Computed values

Within r2SCAN+D3(BJ), MoW3S7Te [P3m1] is found to have a formation energy of -0.87 eV per atom.
Within hybrid DFT (HSE06), orthorhombic Cu4GaY [Cmmm, no. 65] (remark: doubtful: it includes the strain energy of another functional's geometry) is found to have a formation energy of -0.31 eV per atom.
tetragonal Cu2Ga2O5Se2Sr3 [I4/mmm, no. 139] was studied in DFT (r2SCAN), where its formation energy equals -2.05 eV per atom.
Within DFT (r2SCAN), tetragonal Al5CuPt4 [P4/mmm, no. 123] is found to have a formation energy of -0.86 eV per atom.
tetragonal CoGaZr4 [P4/mcc, no. 124] was studied in N12 (remark: doubtful: it includes the strain energy of another functional's geometry), where its formation energy equals -0.40 eV per atom.
tetragonal Al2NiPt [P4/mmm, no. 123] was studied in DFT (LDA), where its formation energy equals -0.80 eV per atom.
rhombohedral CsLaSeTe [R3m, no. 160] was studied in SevenNet-0 (machine-learned potential), where its formation energy equals -1.68 eV per atom.
Within DFT-PBEsol, triclinic Au2Pd4Sn3 [P-1, no. 2] is found to have a formation energy of -0.34 eV per atom.
rhombohedral FeMn3Ni3 [R3m, no. 160] was studied in PET-OMat-S (machine-learned potential), where its formation energy equals 0.02 eV per atom.
Within DFT-PBEsol, rhombohedral CInTi2 [R-3m, no. 166] is found to have a formation energy of -0.73 eV per atom.
Within MACE-MPA-0 (machine-learned potential), monoclinic C5Ge4Si [Cm, no. 8] is found to have a formation energy of 0.52 eV per atom.
Within DFT-PBEsol, tetragonal Pt2Si2U [P4/nmm, no. 129] is found to have a formation energy of -0.76 eV per atom.